Simulation summary

Within r2SCAN meta-GGA, Ga3AlAsSb3 [Pmm2, No. 25] (remark: doubtful) is found to have a directionally averaged hole effective mass (harmonic mean) of 0.108 m0. Within r2SCAN meta-GGA, K2SrOsO6 [Fm-3m, No. 225] (remark: doubtful) is found to have a directionally averaged hole effective mass (harmonic mean) of 2.815 m0. Cd3Zn2STe4 [Cm, No. 8] was studied in vdW-DF3-opt2, where its directionally averaged hole effective mass (harmonic mean) equals 0.150 m0. Within GGA-PBEsol, ZnSiN2 [R-3m, No. 166] is found to have a directionally averaged hole effective mass (harmonic mean) of 0.667 m0, a G_VRH of 126.8 GPa, a Young's modulus (Voigt–Reuss–Hill average) of 325.6 GPa, an elastic stiffness c11 of 544.0 GPa and an elastic stiffness c12 of 132.3 GPa. SrZn2P2 [P-3m1, No. 164] (3 GPa) was studied in GGA-PBEsol, where its directionally averaged hole effective mass (harmonic mean) equals 0.211 m0. Within N12, CaInP [P3m1, No. 156] is found to have a directionally averaged hole effective mass (harmonic mean) of 0.305 m0. GeBi2STe3 [R3m, No. 160] was studied in r²SCAN+rVV10, where its directionally averaged hole effective mass (harmonic mean) equals 0.169 m0. Within GGA-PBEsol, Mg2PdO4 [Cmmm] is found to have a directionally averaged hole effective mass (harmonic mean) of 1.885 m0, a G_VRH of 72.25 GPa, a Young's modulus (Voigt–Reuss–Hill average) of 179.5 GPa, a Poisson's ratio (Voigt–Reuss–Hill average) of 0.242 and a polycrystalline longitudinal elastic wave velocity vl of 6.673 km/s.